First-principles data

B(C) (next to 3 Ti and 3 W) in Zr2WTi2C5 [R3m] (site fraction 1/20) was studied in GGA-PBEsol, where its density of states N(E) averaged over approximately E_F ± 0.4 eV equals 0.252 states/eV per atom.
DyAg2In [Fm-3m] was studied in r²SCAN, where its density of states N(E) averaged over approximately E_F ± 0.4 eV equals 1.363 states/eV per atom, its spin polarization near the Fermi level equals -73.38 % and its largest on-site spin moment equals 4.650 μ_B.
Zn(Cu) (8-fold site) in Sr5Cu3 [Fmmm] (site fraction 1/12) was studied in r²SCAN, where its density of states N(E) averaged over approximately E_F ± 0.4 eV equals 0.687 states/eV per atom.
Within r²SCAN, BaCa3Zn4Sn4 [C2/m] is found to have a density of states N(E) averaged over approximately E_F ± 0.4 eV of 0.214 states/eV per atom.
Neutral Ca(Pt) (site 1 of 3) in Ca2Pt4Al3Si [P-4m2] (simulation box of 30 atoms) was studied in HSE, where its density of states N(E) averaged over approximately E_F ± 0.4 eV equals 0.374 states/eV per atom.
Within WC, Ba2MgZn3Si4 [P-4m2] is found to have a density of states N(E) averaged over approximately E_F ± 0.4 eV of 0.251 states/eV per atom.
Ag3Al5 [P-4m2] was studied in r2SCAN+SOC, where its density of states N(E) averaged over approximately E_F ± 0.4 eV equals 0.351 states/eV per atom.
Within rVV10, Heusler UNi2In is found to have a density of states N(E) averaged over approximately E_F ± 0.4 eV of 1.594 states/eV per atom.
A neutral V vacancy (site 4 of 7) in V13Pd3 [Amm2] (32-atom cell) was studied in optB88-vdW, where its density of states N(E) averaged over approximately E_F ± 0.4 eV equals 1.127 states/eV per atom.
Within DFT-LDA, Ni2B [Pnma] is found to have a density of states N(E) averaged over approximately E_F ± 0.4 eV of 0.584 states/eV per atom.
Within v2-sregTM, neutral Va(V) in ScVAu4 [P4/mmm] (simulation box of 24 atoms) is found to have a density of states N(E) averaged over approximately E_F ± 0.4 eV of 0.492 states/eV per atom, a spin polarization near the Fermi level of 14.71 %, a total spin moment m_s of the cell of 5.005 μ_B and a largest on-site spin moment of 2.078 μ_B.
Li(Ag) in Zr2AgSe4 [I4_1/amd] (site fraction 1/4) was studied in vdW-DF-C09, where its density of states N(E) averaged over approximately E_F ± 0.4 eV equals 0.457 states/eV per atom.
Within r²SCAN, neptunium disilicide [C2/c] is found to have a density of states N(E) averaged over approximately E_F ± 0.4 eV of 0.796 states/eV per atom and a largest on-site spin moment of 3.692 μ_B.
Within r2SCAN+SOC, Sb(Sn) in YScPd4Sn2 [R-3m] (site fraction 1/8) is found to have a density of states N(E) averaged over approximately E_F ± 0.4 eV of 0.453 states/eV per atom.
Within GAM, La(Nb) in δ′-niobium mononitride (site fraction 1/18) is found to have a density of states N(E) averaged over approximately E_F ± 0.4 eV of 0.278 states/eV per atom.
ScMn4Al8 [I4/mmm] was studied in BLYP, where its density of states N(E) averaged over approximately E_F ± 0.4 eV equals 0.666 states/eV per atom.
Within GGA-PBEsol, neutral Pt(Ag) (site 2 of 2) in PtPd5Ag4 [P4/mmm] (simulation box of 40 atoms) is found to have a density of states N(E) averaged over approximately E_F ± 0.4 eV of 0.912 states/eV per atom.
Within r²SCAN, Si(Pb) (2-fold site) in AuPb3 [I-42m] (dopant: Si, 8.33%) is found to have a density of states N(E) averaged over approximately E_F ± 0.4 eV of 0.445 states/eV per atom.
Within HSE, Sr16Cu15Pd [P-6m2] is found to have a density of states N(E) averaged over approximately E_F ± 0.4 eV of 0.466 states/eV per atom.
Pd4Cu5 [Immm] was studied in HSE, where its density of states N(E) averaged over approximately E_F ± 0.4 eV equals 0.283 states/eV per atom.
Ta3C2 [R-3m] was studied in HSE, where its density of states N(E) averaged over approximately E_F ± 0.4 eV equals 0.262 states/eV per atom.
Within HSEsol, MgLaPtGe2 [I-4m2] is found to have a density of states N(E) averaged over approximately E_F ± 0.4 eV of 0.204 states/eV per atom.
Ge(Ga) in Y2IrGa3 [P6_3/mmc] (site fraction 1/18) was studied in HISS, where its density of states N(E) averaged over approximately E_F ± 0.4 eV equals 0.367 states/eV per atom.
Within r²SCAN, neutral O(i) in BaAuSn [Imm2] (simulation box of 24 atoms) is found to have a density of states N(E) averaged over approximately E_F ± 0.4 eV of 0.281 states/eV per atom.
Zn(Ga) (next to 2 N) in Ga4NAs3 [Amm2] (site fraction 1/16) was studied in optPBE-vdW, where its density of states N(E) averaged over approximately E_F ± 0.4 eV equals 0.175 states/eV per atom.
Cl(S) in Ag3GeS4 [I-42m] (site fraction 1/16) was studied in r²SCAN, where its density of states N(E) averaged over approximately E_F ± 0.4 eV equals 0.484 states/eV per atom.
Within GGA-PBEsol, a neutral Ba vacancy (next to 2 Au and 1 Rh) in Ba8RhAu2Cu [P2/m] (24-atom cell) is found to have a density of states N(E) averaged over approximately E_F ± 0.4 eV of 0.708 states/eV per atom.
Co(Ir) in LaIrO4 [P2_1/c] (site fraction 1/4) was studied in N12, where its density of states N(E) averaged over approximately E_F ± 0.4 eV equals 0.775 states/eV per atom, its spin polarization near the Fermi level equals -6.59 %, its total spin moment m_s of the cell equals 0.826 μ_B and its largest on-site spin moment equals 0.700 μ_B.
Within r²SCAN, Ag(Pt) in PtPdCuSn [I-4m2] (site fraction 1/8) is found to have a density of states N(E) averaged over approximately E_F ± 0.4 eV of 0.385 states/eV per atom.
O(N) in SrLaRh2N2 [P-4m2] (site fraction 1/8) was studied in HSE12s, where its density of states N(E) averaged over approximately E_F ± 0.4 eV equals 0.347 states/eV per atom.
Within MS-B86bl, neutral Va(In) (site 1 of 2) in ScTiCu4In2 [P4/mmm] (simulation box of 32 atoms) is found to have a density of states N(E) averaged over approximately E_F ± 0.4 eV of 0.416 states/eV per atom.
Within r2SCAN+D4, In(Ag) (10-fold site) in SrAg8Ga4 [P-1] (site fraction 1/16) is found to have a density of states N(E) averaged over approximately E_F ± 0.4 eV of 0.286 states/eV per atom.